First-principles data

optB88-vdW//rev-vdW-DF2 predicts that the bond scission step SiH$_{2}$I$_{2}$* → SiH$_{2}$I* + I* on the Ni/Si-terminated (111) facet of NiSi decorated with Ni adatoms at 7.8 nm⁻² (1.16 nm² surface supercell) (remark: the same calculation in rev-vdW-DF2 missed its lab check on clean surfaces' barriers; the path may rise further; only an estimate, as no saddle converged; further bonds break past the saddle) has a transition-state energy relative to the gas-phase reactant of -3.64 eV. PBEsol on r²SCAN geometries predicts that an Re atom inserted into amorphous Ru$_{37}$Ta$_{37}$N$_{26}$ (initial guess: largest voids, structure relaxed, mean across sites) (remark: not checked against measurements; a learned potential made the glass) has a heat of solution relative to bulk Re of 1.43 eV.